RPBE//rev-vdW-DF2 run on dissociation of RhCl(CO)₂* into RhCl(CO)* and CO* on the Rh(211) surface precovered with CO at 7.5 nm⁻², 1.07 nm² cell (remark: the saddle has no imaginary mode on a rigid slab; the saddle is mainly another motion than the bond's breaking) finished: barrier height from the adsorbed reactant to the transition state = 0.17 eV, transition-state energy relative to that on the clean surface, both referenced to the gas phase = 1.95 eV
optB88-vdW//rev-vdW-DF2 run on dissociation of adsorbed CH3OH into adsorbed CH2OH and H on the Si/Ti-terminated Ti5Si3(0001) surface (remark: the same calculation in rev-vdW-DF2 missed its lab check; the program warned about an electronic state) finished: barrier height from the adsorbed reactant to the transition state = 0.75 eV, E_a,app (from the gas-phase reactant) = -0.35 eV
r2SCAN+rVV10//rev-vdW-DF2 run on the reaction HCHO* → CH2* + O* on Mo(110) precovered with 12.5 CO per nm², 1.12 nm² cell (remark: the same calculation in rev-vdW-DF2 missed its lab check on clean surfaces' barriers) finished: barrier height from the adsorbed reactant to the transition state = 0.97 eV, reverse activation barrier from the separately adsorbed products = 2.63 eV, transition-state energy relative to that on the clean surface, both referenced to the gas phase = 1.68 eV
r2SCAN+rVV10//rev-vdW-DF2 run on the reaction SiN(C(CH3)(NCH3))(CH3)* → Me-amd* + Si* on Ni/Si-terminated NiSi(010) (axes b < a < c), Me-amd: N,N'-dimethylacetamidinate (remark: the same calculation in rev-vdW-DF2 missed its lab check) finished: barrier height from the adsorbed reactant to the transition state = 0.43 eV